DFT-PBE run on TaNbRu5Pt (space group No. 25) finished: N(E) within ~0.2 eV of EF = 0.964 states/eV per atom
DFT (LDA) run on AgTiAl2 (space group P-6m2) finished: N(E) within ~0.2 eV of EF = 0.463 states/eV per atom, mean magnitude of the group velocity on the Fermi surface = 3.858 10⁵ m/s
DFT-PBE run on Sr2HfLaO6 (space group No. 225) finished: N(E) within ~0.2 eV of EF = 0.612 states/eV per atom
DFT-PBEsol run on AuScZn2 (space group Fm-3m) finished: N(E) within ~0.2 eV of EF = 0.305 states/eV per atom, mean magnitude of the group velocity on the Fermi surface = 6.585 10⁵ m/s